{"compound": "NaSc2BiO6", "space_group": "R3", "method": "r²SCAN", "remark": "doubtful", "hole mass (harmonic mean over directions) [m_e]": 4.904}